Simulation summary

W (110), bare, reaction Hf(NMe2)4 → C8H23HfN4* + H* (by C-H scission; Hf(NMe2)4 = tetrakis(dimethylamido)hafnium) at a full inhibitor layer of trimethoxy(propyl)silane (bound by Si(nPr)(OMe)3 → SiC5H13O2* + CH2O* + ½ H2; 2.0 per nm²), less one molecule per cell,, simulation cell cross-section 1.48 nm² | rev-vdW-DF2//r²SCAN+rVV10 (remark: not checked against measurements; the reference layer relaxed to a lower form) | ΔE<sub>TS</sub> (vs. separated reactants): -1.17 eV | surface reaction barrier starting from the adsorbed state: 0.39 eV | inhibitor-induced shift in transition-state energy (inhibited minus uninhibited surface, each at its best site): 1.87 eV | adsorbed-product state energy with respect to the isolated reactants: -2.47 eV